DFT results

| Crystal | Space group | Case | Method | Remark | Result |
|---|---|---|---|---|---|
| Ni₉Al₂Si | P4/mmm | pressurized to 4.5 GPa | r²SCAN | - | electronic density of states near the Fermi level (within about 0.4 eV) 0.872 states/eV per atom |
| LiBa₂AgAs₂ | P6̄m2 | - | PET-OMAD-S (machine-learned potential) | without LO-TO splitting | maximum zone-center phonon frequency (no LO-TO splitting) 337 cm⁻¹ |
| Sn3Te4 | R-3m | on the lattice of Pt3Te4 | r2SCAN+rVV10 | - | electronic density of states near the Fermi level (within about 0.2 eV) 0.278 states/eV per atom |
| Y₈C₂BiP₃ | Amm2 | - | BEEF-vdW | - | electronic density of states near the Fermi level (within about 0.4 eV) 0.693 states/eV per atom |
| CBr₄N₂S₃ | Pna2₁ | pressurized to 1 GPa | r2SCAN+D3(BJ) | doubtful | harmonic mean of the directional hole effective masses 2.547 m₀ |
| WMoP₂As₂ | Cm | biaxial ε∥ = +1.5%, (010) plane | r²SCAN | - | computed band gap 0.00 eV |
| Sc₃InAlN₅ | R3m | biaxial ε∥ = -0.75%, (101̄0) plane | PET-MAD-S 1.6 (machine-learned potential) | - | strain-induced change in total energy 1.736 meV/atom; mean in-plane stress (negative in compression) -3.470 GPa |
| WMoO6 | P4/mmm | at 7.5 GPa | PET-OMAD-S (machine-learned potential) | - | V/N 13.3 Å³/atom |
| Hf₃CdC₂ | P6₃/mmc | +2.4% biaxial strain parallel to (112̄0), zero out-of-plane strain | PET-OMAD-S (machine-learned potential) | - | strain-induced change in total energy 16.16 meV/atom; mean in-plane stress (negative in compression) 6.533 GPa |
| Hg₃STe₂ | P3m1 | - | HSE06 | - | ΔEf -0.21 eV atom⁻¹ |
| CdZn₄S₂Se₃ | I4̄m2 | - | GGA-PBEsol | - | electron effective mass 0.11 m₀ |
| chalcopyrite-type zinc tin antimonide | - | +0.8% uniaxial strain parallel to [110] | GGA-PBEsol | - | V/N 31.1 Å³/atom |
| Cd₃Hg₂S₅ | Imm2 | +1.5% biaxial strain parallel to (001), zero out-of-plane strain | HSE06 | - | average nearest-neighbor distance 2.580 Å; minimum distance from S to its nearest neighbors 2.577 Å; maximum first-shell S–neighbour separation r_max 2.591 Å |
| MgZn₄S₄Te | I4̄m2 | keeping the MgCd₄S₄Te lattice | r²SCAN | - | average nearest-neighbor distance 2.559 Å; average nearest-neighbor distance at the 4-coordinate Zn site 2.584 Å |
| Ta3N5 | Cmcm | - | r²SCAN | - | harmonic mean of the directional hole effective masses 0.554 m₀ |
| WRh₂Al | P4/mmm | biaxial ε∥ = -1%, (100) plane | HSE06 | - | V/N 13.5 Å³/atom |
| GaAlSb₂ | P6₃mc | - | LDA | doubtful | electronic density of states near the Fermi level (within about 0.2 eV) 0.306 states/eV per atom |
| Tl₂PbGe₂Te₄ | C2/m | - | r²SCAN | - | computed band gap 0.49 eV |
| SrCa₂Ni₉ | R3̄m | - | GGA-PBEsol | - | V/N 14.2 Å³/atom |
| BaNdV₂O₅ | P4/mmm | - | PBEsol+SOC | - | largest atomic spin magnetic moment 2.897 Bohr magnetons; maximum on-site orbital magnetic moment (absolute value) 1.792 Bohr magnetons |
| Bi₂In₂Sb₂Se₉ | C2/m | - | r2SCAN+D3(BJ) | - | mean first-shell distance at the Se site 2.882 Å |
| Pd₂Pb | P6₃/mmc | - | rSCAN | doubtful: the average over energy may be far from the value at the Fermi level itself, and can even change the other way | electronic density of states near the Fermi level (within about 0.2 eV) 0.475 states/eV per atom |
| CuOI | Pna2₁ | - | HSE06+D3(BJ) | - | computed lowest direct bandgap 0.281 eV |
| AuGe₄ | Ccce | - | HSE06 | - | ΔEf 0.24 eV atom⁻¹ |
| Ba₂TlNbO₆ | R3̄ | - | GGA-PBEsol | - | average ε∞ 5.674; directionally averaged long-wavelength refractive index 2.382; birefringence (ne − no) -0.026 |
| Nb₇Mo | P4/mmm | - | SevenNet-0 (machine-learned potential) | - | softest optical mode frequency at q = 0 (negative if unstable) 34.44 cm⁻¹ |
| RhPS | Pmn2₁ | - | revTPSS | - | V/N 15.4 Å³/atom |
| Mn14CrCo | P4/mmm | at 4 GPa | GGA-PBEsol | - | electronic density of states near the Fermi level (within about 0.4 eV) 1.411 states/eV per atom |
| Nb6PdGa | P3 | - | GGA-PBEsol | - | electronic density of states near the Fermi level (within about 0.4 eV) 1.017 states/eV per atom; total-energy difference E − E(ordered Pm3̄) -22.62 meV/atom |
| tetragonal yttrium oxide fluoride | - | keeping the PuOF lattice | PET-OMat-S (machine-learned potential) | without LO-TO splitting | maximum zone-center phonon frequency (no LO-TO splitting) 479 cm⁻¹ |
| Cs2InCl5 | P4/mmm | - | LDA | - | ΔEf -1.85 eV atom⁻¹ |
| YSc2SnC | P4/mmm | - | MACE-MPA-0 (machine-learned potential) | - | V/N 20.2 Å³/atom |